r²SCAN-D4//ωB97X-D3(BJ) run on the gas-phase silylation IrCp(CO)2 + SiH4 → Ir(SiH3)(CO)2 + CpH (remark: not checked against measurements) finished: ΔH_r(T = 298 K) = 136.4 kJ/mol